Relaxed structures from a DFT study of these cases:
- an O vacancy with added H near the interface of orthorhombic Hf0.5Zr0.5O2(100) on amorphous SiO2
- an O vacancy near the interface of orthorhombic Hf0.5Zr0.5O2(100) on amorphous SiO2

They can include metastable forms and reference structures, such as a clean host or a free molecule. Learned potentials proposed many of the starting structures, and made any amorphous part.

A periodic cell (HHf25O173Si37Zr25, charge +3), relaxed in r2SCAN:
261
Lattice="11.3069 0 0 0.0483 11.343 0 0 0 25.8547" pbc="T T T"
O 11.164 10.331 0.009
O 6.716 1.102 0.15
O 2.84 6.045 0.202
O 4.925 7.678 0.206
O 9.289 1.906 0.288
O 0.281 6.783 0.327
O 7.239 8.85 0.287
O 4.871 4.138 0.445
O 2.434 10.945 0.353
Zr 2.449 1.872 0.913
Zr 9.105 4.131 0.923
Hf 1.052 4.963 0.851
Hf 3.545 9.316 0.994
Zr 11.287 8.646 1.124
Zr 6.831 10.73 1.244
Zr 4.637 5.888 1.267
Hf 10.482 0.648 1.408
Hf 5.928 2.793 1.364
Hf 8.24 7.431 1.421
O 8.802 10.749 1.74
O 4.266 1.607 1.789
O 10.912 3.704 1.815
O 1.856 8.47 1.868
O 6.542 6.29 1.992
O 2.052 3.465 2.421
O 5.379 10.122 2.446
O 0.952 1.129 2.459
O 7.704 3.363 2.451
O 9.947 7.954 2.536
O 8.887 5.634 2.592
O 4.203 7.967 2.639
O 6.514 1.059 2.737
O 11.069 10.268 2.653
O 3.332 5.64 2.754
O 0.752 6.113 2.928
O 7.525 8.668 3.039
O 3.035 10.742 3.036
O 9.795 1.628 3.117
O 5.325 4 3.068
Zr 2.429 7.389 3.544
Zr 4.621 0.53 3.604
Zr 0.282 2.876 3.592
Zr 7.06 5.128 3.654
Zr 9.294 9.765 3.667
Hf 7.962 1.841 4.007
Hf 3.435 4.062 4.003
Hf 10.361 6.29 3.956
Hf 5.668 8.62 3.972
Hf 1.275 10.92 3.957
O 3.486 1.989 4.469
O 10.334 4.241 4.522
O 1.245 8.818 4.483
O 8.102 11.134 4.541
O 5.952 6.564 4.8
O 0.515 1.311 5.04
O 9.629 8.127 5.004
O 7.291 3.585 5.101
O 5.094 10.347 5.062
O 1.679 3.582 5.245
O 8.506 5.846 5.225
O 2.708 5.861 5.154
O 3.9 8.121 5.188
O 6.165 1.328 5.322
O 10.725 10.407 5.255
O 4.677 4.297 5.732
O 0.162 6.538 5.717
O 6.991 8.857 5.745
O 2.474 11.088 5.731
O 9.16 2.035 5.783
Zr 4.359 6.368 6.204
Zr 0.133 8.656 6.239
Zr 2.311 1.819 6.291
Zr 9.077 4.075 6.293
Zr 6.868 10.947 6.29
Hf 8.289 7.507 6.41
Hf 10.395 0.641 6.589
Hf 3.675 9.708 6.604
Hf 5.856 2.888 6.666
Hf 1.296 5.135 6.675
O 1.97 8.544 7.107
O 4.141 1.771 7.225
O 10.866 4.066 7.231
O 8.694 10.787 7.177
O 0.834 1.149 7.612
O 9.908 7.967 7.608
O 3.083 5.647 7.709
O 5.453 10.229 7.722
O 7.63 3.445 7.783
O 8.411 5.867 7.83
O 4.318 7.936 7.776
O 11.092 10.238 7.813
O 6.54 1.18 7.976
O 1.945 3.403 7.95
O 7.488 8.436 8.318
O 9.779 1.708 8.433
O 5.228 4.063 8.36
O 0.714 6.29 8.358
O 3.099 10.801 8.378
Zr 2.479 7.439 8.868
Zr 9.335 9.81 8.892
Zr 4.771 0.666 9.004
Zr 0.165 2.874 8.993
H 7.79 7.806 8.988
Zr 6.91 5.071 9.129
Hf 10.169 6.389 9.177
Hf 1.261 10.851 9.166
Hf 5.566 8.77 9.331
Hf 7.973 1.879 9.385
Hf 3.386 4.049 9.35
O 5.753 6.634 9.542
O 1.195 8.784 9.623
O 10.238 4.353 9.804
O 8.265 11.239 9.939
O 3.541 1.999 10.003
O 0.639 1.225 10.14
O 9.552 8.155 10.171
O 2.717 5.827 10.255
O 5.064 10.489 10.35
O 10.731 10.397 10.373
O 7.327 3.644 10.505
O 8.415 5.957 10.464
O 3.881 8.19 10.455
O 6.2 1.432 10.642
O 1.596 3.564 10.636
O 6.989 8.93 10.868
O 4.739 4.338 10.985
O 11.279 6.549 10.991
O 2.242 10.848 11.127
O 9.205 2.189 11.172
Zr 4.436 6.408 11.436
Zr 0.167 8.662 11.458
Zr 2.196 1.56 11.558
Zr 9.066 4.276 11.59
Hf 10.055 0.411 11.731
Zr 6.747 10.937 11.723
Hf 1.235 5.295 11.87
Hf 8.241 7.575 11.86
O 6.369 6.417 12.116
Hf 5.906 3.032 12.173
O 1.879 8.22 12.23
Hf 3.374 9.565 12.357
O 10.893 3.999 12.533
O 8.491 11.085 12.577
O 0.305 1.488 12.652
O 3.039 5.809 12.834
O 9.9 8.2 12.862
O 3.511 0.933 12.961
O 8.762 5.838 13.034
O 11.015 10.316 12.963
O 4.602 7.796 13.121
O 6.113 1.261 13.167
O 5.214 10.372 13.155
O 1.914 3.285 13.28
O 7.443 3.838 13.259
Si 0.304 2.882 13.459
Si 6.086 7.286 13.542
O 7.267 8.344 13.485
O 4.515 3.42 13.557
Si 4.827 0.493 13.837
O 0.827 5.883 13.77
Si 10.355 9.265 14.042
Si 7.788 5.19 14.197
O 2.679 9.879 14.165
Si 2.307 6.134 14.339
Si 3.167 3.506 14.421
O 6.45 6.076 14.59
O 0.331 8.663 14.794
O 11.04 2.698 14.898
O 9.216 9.584 15.131
O 2.904 4.893 15.187
O 2.594 7.462 15.177
Si 1.882 8.924 15.198
O 4.772 0.673 15.445
O 2.865 2.329 15.479
O 8.649 5.004 15.528
O 0.365 0.281 15.971
Si 11.059 1.751 16.223
Si 4.101 1.832 16.409
O 9.523 7.349 16.449
O 5.036 3.168 16.544
O 9.501 1.556 16.591
Si 9.214 8.937 16.648
O 1.792 9.543 16.695
Si 9.409 5.769 16.766
O 10.798 4.983 17.04
Si 0.556 10.491 17.156
O 0.545 2.612 17.332
O 7.485 3.069 17.29
O 7.791 9.144 17.435
O 10.465 9.674 17.387
Si 8.675 2.154 17.847
Si 6.039 3.588 17.758
O 3.667 1.388 17.9
Si 11.068 3.792 18.13
O 6.111 5.16 18.16
O 8.653 5.577 18.158
O 0.88 11.314 18.505
O 8.04 0.924 18.661
O 9.714 3.075 18.696
Si 7.073 8.916 18.91
O 5.566 2.743 19.05
Si 7.341 5.813 19.038
O 5.457 9.061 19.184
O 0.639 4.322 19.347
O 7.309 7.385 19.32
Si 4.261 1.845 19.364
O 1.231 6.905 19.695
O 7.788 9.958 19.918
Si 8.433 0.069 19.971
Si 0.304 10.954 19.975
O 0.526 9.379 20.118
O 10.061 11.277 20.065
O 4.729 0.536 20.159
O 3.293 2.664 20.392
Si 1.133 5.436 20.372
O 3.066 8.724 20.392
O 7.48 5.064 20.456
Si 1.534 8.234 20.577
Si 4.671 8.786 20.598
O 2.606 5.109 20.922
O 0.991 0.465 21.115
O 5.07 4.403 21.167
O 7.973 0.907 21.251
Si 3.568 3.929 21.4
O 5.165 7.431 21.35
Si 4.694 0.145 21.732
Si 6.564 4.62 21.704
O 0.164 5.513 21.679
O 5.04 9.914 21.711
O 1.104 7.922 22.121
O 7.162 3.252 22.295
O 3.267 0.427 22.384
Si 7.225 1.656 22.426
Si 1.695 0.669 22.529
O 5.756 1.008 22.592
Si 0.438 6.618 22.829
O 6.465 5.759 22.863
Si 5.445 7.018 22.887
O 3.404 3.695 23.011
O 1.408 2.145 23.141
O 4.064 6.698 23.674
O 10.377 6.802 23.676
O 6.171 8.217 23.745
O 1.215 10.946 23.653
O 8.104 1.41 23.781
O 1.567 6.191 23.909
Si 2.532 2.867 24.085
Si 2.794 6.949 24.662
O 3.336 1.769 24.959
Si 10.144 6.475 25.249
O 2.614 8.483 25.171
Si 5.885 8.692 25.234
Si 1.129 11.145 25.228
Si 7.92 1.928 25.262
O 1.878 3.605 25.443
O 10.636 4.805 25.481
O 5.208 10.121 25.632
O 7.427 3.429 25.653
O 0.602 1.27 25.782
O 8.606 5.933 25.848
O 9.652 8.03 25.844

A periodic cell (HHf25O173Si37Zr25, charge +3), relaxed in r2SCAN:
261
Lattice="11.3069 0 0 0.0483 11.343 0 0 0 25.8547" pbc="T T T"
O 11.153 10.332 0.003
O 6.703 1.111 0.146
O 2.83 6.052 0.196
O 4.92 7.677 0.19
O 9.275 1.923 0.289
O 0.269 6.791 0.329
O 7.23 8.857 0.27
O 2.423 10.951 0.348
O 4.86 4.15 0.434
Hf 1.04 4.971 0.845
Zr 2.43 1.877 0.907
Zr 9.084 4.145 0.926
Hf 3.538 9.319 0.975
Zr 11.266 8.654 1.129
Zr 6.816 10.732 1.231
Zr 4.623 5.895 1.268
Hf 10.463 0.657 1.4
Hf 5.911 2.804 1.357
Hf 8.219 7.442 1.419
O 8.788 10.761 1.731
O 4.247 1.625 1.78
O 10.891 3.724 1.815
O 1.84 8.485 1.853
O 6.53 6.3 1.979
O 7.684 3.372 2.45
O 2.025 3.471 2.416
O 5.34 10.126 2.404
O 0.927 1.147 2.453
O 8.864 5.651 2.605
O 4.179 7.961 2.612
O 9.92 7.97 2.551
O 11.052 10.279 2.644
O 6.494 1.062 2.732
O 3.288 5.643 2.734
O 0.711 6.14 2.942
O 7.499 8.697 3.015
O 3.01 10.76 3.03
O 9.776 1.64 3.113
O 5.301 4.021 3.054
Zr 2.402 7.395 3.525
Zr 4.601 0.535 3.589
Zr 0.252 2.899 3.589
Zr 7.04 5.145 3.659
Zr 9.278 9.775 3.666
Hf 5.645 8.618 3.941
Hf 1.25 10.945 3.942
Hf 7.941 1.848 4.006
Hf 3.412 4.068 3.987
Hf 10.32 6.323 3.979
O 3.472 1.999 4.46
O 10.301 4.273 4.524
O 1.231 8.835 4.476
O 8.08 11.136 4.526
O 5.878 6.555 4.735
O 0.506 1.336 5.032
O 5.076 10.346 5.013
O 7.271 3.597 5.1
O 2.678 5.864 5.14
O 9.592 8.162 5.051
O 1.657 3.599 5.239
O 3.866 8.126 5.159
O 10.719 10.436 5.234
O 6.16 1.322 5.33
O 8.453 5.893 5.269
O 4.652 4.291 5.724
O 0.135 6.557 5.732
O 6.949 8.831 5.724
O 2.448 11.11 5.721
O 9.153 2.059 5.772
Zr 4.332 6.361 6.169
Zr 0.125 8.681 6.222
Zr 2.3 1.845 6.28
Zr 9.061 4.103 6.289
Zr 6.862 10.923 6.278
Hf 8.271 7.563 6.521
Hf 3.632 9.713 6.547
Hf 10.393 0.671 6.572
Hf 5.845 2.89 6.662
Hf 1.269 5.15 6.68
O 1.958 8.527 7.102
O 8.716 10.839 7.135
O 4.129 1.785 7.218
O 10.856 4.052 7.224
O 0.834 1.164 7.612
O 5.373 10.251 7.621
O 3.069 5.656 7.698
O 4.316 7.929 7.73
O 9.939 7.982 7.655
O 7.628 3.443 7.783
O 11.103 10.249 7.781
O 1.941 3.415 7.943
O 8.43 5.872 7.863
O 6.525 1.167 7.976
O 7.521 8.631 8.347
O 9.777 1.704 8.44
O 5.239 4.082 8.35
O 0.697 6.277 8.384
O 3.082 10.79 8.373
Zr 9.322 9.798 8.829
Zr 2.467 7.441 8.867
Zr 4.75 0.637 8.975
Zr 0.17 2.88 8.988
Zr 6.936 5.078 9.138
Hf 5.611 8.718 9.144
Hf 10.141 6.417 9.212
Hf 1.247 10.859 9.155
Hf 3.396 4.052 9.328
Hf 7.967 1.86 9.359
O 5.748 6.624 9.509
O 1.189 8.788 9.622
O 10.25 4.343 9.816
O 8.218 11.206 9.925
O 3.542 1.994 9.977
O 0.64 1.226 10.147
O 2.727 5.829 10.248
H 7.644 8.767 10.165
O 5.232 10.431 10.242
O 9.548 8.175 10.254
O 3.909 8.197 10.425
O 10.729 10.401 10.358
O 7.341 3.627 10.499
O 8.447 5.92 10.514
O 6.175 1.456 10.643
O 1.613 3.564 10.634
O 7.045 8.819 10.933
O 4.745 4.337 10.967
O 11.277 6.548 11.014
O 2.297 10.854 11.11
O 9.205 2.154 11.169
Zr 4.46 6.419 11.4
Zr 2.214 1.571 11.542
Zr 0.161 8.667 11.452
Zr 9.092 4.214 11.59
Hf 10.083 0.397 11.733
Zr 6.754 11.033 11.706
Hf 1.254 5.295 11.87
Hf 8.356 7.453 11.988
O 6.389 6.347 12.124
Hf 5.903 3.052 12.162
O 1.885 8.21 12.218
Hf 3.386 9.526 12.318
O 10.917 3.979 12.543
O 8.506 11.056 12.554
O 0.331 1.472 12.662
O 3.065 5.814 12.819
O 9.987 8.138 12.945
O 3.536 0.99 12.951
O 11.029 10.292 12.962
O 8.804 5.761 13.096
O 4.644 7.787 13.095
O 5.218 10.389 13.09
O 6.134 1.262 13.158
O 1.933 3.29 13.283
O 7.456 3.791 13.274
Si 0.332 2.866 13.47
Si 6.099 7.22 13.54
O 7.302 8.261 13.514
O 4.54 3.439 13.563
Si 4.832 0.495 13.816
O 0.857 5.889 13.771
Si 10.417 9.253 14.081
O 2.735 9.878 14.144
Si 7.787 5.121 14.235
Si 2.342 6.139 14.327
Si 3.188 3.51 14.421
O 6.447 6.014 14.6
O 0.399 8.688 14.837
O 11.063 2.673 14.908
O 2.928 4.899 15.185
O 2.654 7.465 15.162
Si 1.958 8.935 15.203
O 9.263 9.571 15.154
O 4.785 0.664 15.425
O 2.884 2.33 15.476
O 8.642 4.964 15.572
O 0.389 0.257 15.98
Si 11.075 1.724 16.234
Si 4.121 1.824 16.398
O 9.547 7.321 16.449
O 5.059 3.158 16.535
O 9.517 1.525 16.598
Si 9.262 8.912 16.669
O 1.88 9.558 16.7
Si 9.426 5.745 16.785
O 10.812 4.952 17.046
Si 0.614 10.468 17.162
O 0.557 2.583 17.348
O 7.5 3.05 17.286
O 10.535 9.626 17.396
O 7.844 9.13 17.46
Si 8.682 2.128 17.848
Si 6.057 3.578 17.755
O 3.686 1.379 17.888
Si 11.076 3.764 18.141
O 6.141 5.151 18.153
O 8.685 5.569 18.188
O 0.931 11.288 18.513
O 8.026 0.91 18.663
O 9.719 3.047 18.7
Si 7.096 8.904 18.924
O 5.573 2.74 19.046
Si 7.359 5.801 19.05
O 5.475 9.049 19.178
O 7.324 7.372 19.334
Si 4.268 1.841 19.356
O 0.637 4.3 19.361
O 1.214 6.893 19.692
O 7.796 9.95 19.939
Si 8.442 0.061 19.971
Si 0.316 10.945 19.972
O 10.073 11.276 20.013
O 0.522 9.37 20.139
O 4.734 0.532 20.152
O 3.294 2.661 20.378
Si 1.124 5.426 20.377
O 3.067 8.701 20.362
O 7.485 5.047 20.465
Si 1.535 8.219 20.574
Si 4.671 8.77 20.583
O 2.602 5.106 20.918
O 0.979 0.466 21.118
O 5.068 4.395 21.159
O 8.01 0.903 21.259
O 5.164 7.417 21.338
Si 3.565 3.924 21.392
Si 4.691 0.134 21.724
Si 6.558 4.607 21.707
O 0.157 5.504 21.684
O 5.019 9.9 21.699
O 1.121 7.904 22.12
O 7.151 3.236 22.297
O 3.266 0.436 22.373
Si 7.233 1.64 22.425
Si 1.693 0.671 22.528
O 5.77 0.978 22.581
Si 0.435 6.611 22.832
O 6.456 5.747 22.863
Si 5.438 7.008 22.879
O 3.4 3.691 23.002
O 1.402 2.147 23.135
O 1.215 10.947 23.65
O 4.054 6.692 23.66
O 10.374 6.811 23.676
O 6.166 8.21 23.729
O 8.104 1.406 23.786
O 1.558 6.179 23.914
Si 2.523 2.872 24.081
Si 2.788 6.947 24.653
O 3.325 1.775 24.956
Si 10.134 6.482 25.25
O 2.611 8.484 25.152
Si 5.877 8.693 25.216
Si 1.118 11.146 25.224
Si 7.908 1.937 25.262
O 1.864 3.611 25.438
O 10.622 4.813 25.479
O 7.413 3.439 25.647
O 5.197 10.122 25.604
O 0.586 1.273 25.774
O 8.595 5.941 25.848
O 9.64 8.035 25.847

A periodic cell (HHf25O173Si37Zr25, charge +2, net moment 1 μB), relaxed in r2SCAN:
261
Lattice="11.3069 0 0 0.0483 11.343 0 0 0 25.8547" pbc="T T T"
O 11.178 10.302 0.021
O 6.724 1.086 0.15
O 2.856 6.023 0.181
O 4.929 7.667 0.221
O 9.298 1.887 0.282
O 0.311 6.774 0.324
O 7.25 8.841 0.28
O 4.869 4.117 0.423
O 2.443 10.929 0.367
Zr 2.445 1.857 0.927
Zr 9.112 4.122 0.924
Hf 1.073 4.958 0.885
Hf 3.554 9.305 1.031
Zr 11.305 8.624 1.149
Zr 4.644 5.859 1.272
Zr 6.833 10.715 1.253
Hf 10.481 0.628 1.417
Hf 5.925 2.781 1.357
Hf 8.245 7.413 1.41
O 8.803 10.737 1.745
O 4.268 1.593 1.783
O 10.917 3.687 1.815
O 6.575 6.235 1.911
O 1.87 8.446 1.884
O 7.705 3.337 2.434
O 2.048 3.443 2.425
O 5.366 10.104 2.436
O 0.954 1.11 2.459
O 9.946 7.939 2.545
O 8.901 5.619 2.583
O 6.508 1.041 2.739
O 3.287 5.617 2.714
O 4.199 7.944 2.662
O 11.066 10.252 2.665
O 0.743 6.107 2.936
O 5.315 4.011 3.037
O 7.519 8.652 3.026
O 3.035 10.728 3.035
O 9.797 1.614 3.114
Zr 4.62 0.522 3.612
Zr 0.282 2.865 3.597
Zr 7.065 5.117 3.637
Zr 2.445 7.357 3.591
Zr 9.291 9.737 3.683
Hf 7.962 1.826 4.008
Hf 3.44 4.076 4.014
Hf 10.353 6.288 3.97
Hf 5.67 8.605 3.977
Hf 1.276 10.903 3.965
O 3.492 1.989 4.458
O 10.335 4.237 4.512
O 1.25 8.806 4.489
O 8.095 11.108 4.541
O 5.894 6.548 4.626
O 0.518 1.298 5.036
O 9.605 8.106 5.023
O 7.307 3.57 5.072
O 5.093 10.348 5.064
O 1.683 3.574 5.236
O 2.762 5.837 5.154
O 8.487 5.833 5.218
O 3.93 8.107 5.237
O 6.177 1.322 5.325
O 10.722 10.395 5.262
O 4.684 4.271 5.732
O 0.182 6.531 5.715
O 2.48 11.083 5.727
O 9.166 2.021 5.773
O 6.963 8.815 5.766
Zr 0.121 8.646 6.248
Zr 2.321 1.813 6.286
Zr 9.099 4.076 6.293
Zr 4.496 6.365 6.258
Zr 6.863 10.936 6.294
Hf 8.25 7.452 6.458
Hf 10.397 0.643 6.591
Hf 3.679 9.702 6.613
Hf 5.868 2.899 6.663
Hf 1.35 5.136 6.663
O 1.958 8.561 7.117
O 4.15 1.735 7.199
O 10.914 4.026 7.192
O 8.689 10.789 7.184
O 0.84 1.151 7.604
O 9.901 7.988 7.622
O 7.64 3.442 7.748
O 3.129 5.654 7.715
O 5.46 10.225 7.73
O 8.599 5.803 7.835
O 4.301 7.962 7.821
O 11.092 10.246 7.817
O 1.977 3.404 7.944
O 6.552 1.17 7.975
O 0.734 6.285 8.344
O 9.78 1.726 8.428
O 5.226 3.943 8.43
O 7.493 8.413 8.366
O 3.103 10.807 8.385
Zr 2.484 7.441 8.871
Zr 9.34 9.827 8.896
Zr 4.771 0.685 8.992
Zr 0.174 2.891 8.971
Zr 6.901 5.152 9.003
H 7.827 7.849 9.081
Hf 10.193 6.418 9.175
Hf 1.265 10.854 9.162
Hf 7.958 1.923 9.368
Hf 3.395 4.056 9.365
Hf 5.555 8.774 9.351
O 5.701 6.63 9.604
O 1.191 8.783 9.631
O 10.261 4.375 9.801
O 3.529 1.992 10.012
O 8.296 11.273 9.97
O 0.648 1.237 10.12
O 9.557 8.184 10.188
O 2.708 5.846 10.267
O 5.069 10.512 10.347
O 7.303 3.699 10.443
O 8.395 6.002 10.422
O 10.738 10.414 10.371
O 3.872 8.22 10.498
O 6.204 1.459 10.634
O 1.59 3.572 10.635
O 6.985 8.951 10.889
O 4.684 4.339 11.036
O 11.28 6.571 11.007
O 2.227 10.848 11.131
O 9.175 2.222 11.161
Zr 2.177 1.568 11.55
Zr 9.041 4.306 11.535
Zr 4.431 6.42 11.454
Zr 0.164 8.685 11.463
Hf 10.008 0.43 11.704
Zr 6.738 10.966 11.718
Hf 1.222 5.3 11.869
Hf 8.235 7.59 11.863
Hf 5.897 3.058 12.143
O 6.366 6.428 12.136
O 1.864 8.246 12.262
Hf 3.365 9.58 12.362
O 10.867 4.016 12.521
O 0.269 1.504 12.626
O 8.471 11.114 12.603
O 3.014 5.823 12.846
O 9.894 8.218 12.87
O 3.48 0.92 12.968
O 8.761 5.848 13.012
O 10.992 10.345 12.956
O 6.087 1.281 13.149
O 7.434 3.851 13.239
O 4.597 7.798 13.155
O 5.212 10.384 13.155
O 1.891 3.285 13.276
Si 0.274 2.894 13.436
O 7.27 8.347 13.505
O 4.504 3.41 13.562
Si 6.086 7.293 13.559
Si 4.812 0.506 13.827
O 0.802 5.882 13.779
Si 10.342 9.296 14.036
Si 7.792 5.195 14.175
O 2.687 9.883 14.189
Si 2.281 6.137 14.344
Si 3.15 3.509 14.409
O 6.462 6.078 14.603
O 0.315 8.701 14.803
O 11.025 2.702 14.883
O 9.204 9.611 15.131
O 2.884 4.892 15.187
O 2.557 7.459 15.198
Si 1.87 8.933 15.205
O 4.767 0.686 15.439
O 2.849 2.336 15.479
O 8.666 5.005 15.503
O 0.353 0.291 15.971
Si 11.051 1.764 16.209
Si 4.089 1.84 16.399
O 9.512 7.363 16.439
O 5.027 3.174 16.544
O 9.495 1.572 16.59
Si 9.204 8.951 16.638
Si 9.403 5.78 16.745
O 1.777 9.551 16.708
O 10.796 5.007 17.042
Si 0.542 10.503 17.156
O 0.538 2.629 17.318
O 7.478 3.079 17.297
O 7.779 9.151 17.426
O 10.448 9.688 17.391
Si 8.675 2.169 17.848
Si 6.027 3.593 17.756
O 3.659 1.396 17.895
Si 11.069 3.809 18.121
O 8.632 5.583 18.13
O 6.093 5.166 18.157
O 0.86 11.335 18.504
O 8.049 0.937 18.668
O 9.714 3.094 18.692
Si 7.067 8.921 18.902
O 5.558 2.748 19.049
Si 7.33 5.818 19.024
O 5.452 9.064 19.182
O 0.649 4.33 19.337
O 7.305 7.389 19.312
Si 4.253 1.848 19.359
O 1.256 6.907 19.689
O 7.784 9.962 19.908
Si 8.431 0.07 19.972
Si 0.301 10.955 19.975
O 4.722 0.536 20.149
O 0.534 9.378 20.088
O 10.057 11.267 20.08
O 3.289 2.661 20.395
O 7.472 5.065 20.44
Si 1.147 5.439 20.367
O 3.072 8.738 20.407
Si 1.539 8.24 20.572
Si 4.678 8.794 20.605
O 2.617 5.106 20.919
O 0.984 0.45 21.128
O 5.074 4.382 21.186
O 7.965 0.899 21.254
Si 3.567 3.92 21.412
O 5.175 7.439 21.352
Si 4.693 0.155 21.727
Si 6.572 4.62 21.701
O 0.173 5.521 21.667
O 5.06 9.926 21.708
O 1.087 7.936 22.108
O 7.193 3.259 22.286
O 3.263 0.42 22.375
Si 7.227 1.662 22.428
Si 1.693 0.657 22.543
O 5.745 1.04 22.577
Si 0.446 6.623 22.825
O 6.48 5.765 22.851
Si 5.454 7.02 22.891
O 3.389 3.687 23.018
O 1.402 2.135 23.146
O 4.076 6.693 23.67
O 10.389 6.79 23.677
O 1.226 10.93 23.664
O 8.099 1.4 23.779
O 6.174 8.216 23.751
O 1.588 6.201 23.885
Si 2.523 2.855 24.101
Si 2.806 6.947 24.664
O 3.327 1.749 24.958
O 2.627 8.477 25.177
Si 5.884 8.682 25.247
Si 1.14 11.121 25.243
Si 7.926 1.913 25.267
Si 10.169 6.46 25.256
O 1.877 3.592 25.458
O 10.662 4.796 25.493
O 7.435 3.416 25.643
O 5.211 10.112 25.638
O 0.604 1.248 25.785
O 8.628 5.917 25.831
O 9.674 8.011 25.851
